DFT results

| Crystal | System | Theory | Remark | IR intensity per cell summed over both in-plane directions [km/mol] |
|---|---|---|---|---|
| alpha-cristobalite SiO$_2$ (101) surface carrying 4.9 × 10¹⁴ single silanols/cm² | band of the Si-O stretch of OH bonded to Si (the lower in wavenumber of 2 such; one mode per cell) at the reacting site after the step O-H* + Hf(MeCp)2Me(OMe) → O-Hf(MeCp)2(OMe)* + CH4, computational cell 1.6 nm² in area | PBEsol | not checked against measurements; another conformer than in r2SCAN+rVV10; the product may have lower forms; rough, from few k-points | 16 |